Simulation summary

crystal, space group, system, method, volume [Å³/atom]
triclinic Ca12O32RhV7, #1, -, DFT-r2SCAN, 13
UZr4N5, I4/m, -, DFT-r2SCAN, 13
AcGaN, P4/nmm, -, DFT-r2SCAN, 20
tetragonal B2C2Ca, #140, -, HSE06+D3, 10
LaPd2, Pnma, no spin, DFT-r2SCAN, 21
tetragonal Bi2OSrTi2, #123, -, r2SCAN+rVV10, 23
trigonal Ga8O24ScV7, #164, -, r2SCAN+U, 10
Nb2InB, P63/mmc, -, DFT-r2SCAN, 17